DFT results

ScInB₂N₄ (#121) was studied in HSE06, where its theoretical lowest direct bandgap equals 3.522 eV, its Voigt–Reuss–Hill shear modulus equals 68.27 GPa, its E_Hill equals 186.1 GPa, its elastic modulus C11 equals 300.8 GPa, its elastic modulus C12 equals 176.1 GPa and its elastic modulus C13 equals 157.0 GPa.

Within MS0, the rubidium lithium chromium iodide Rb₂LiCrI₆ (#164) ((0001) biaxial strain, ε∥ = -2.25%, ε⊥ = 0) is found to have a net magnetic moment μ of 0.30 μB per atom.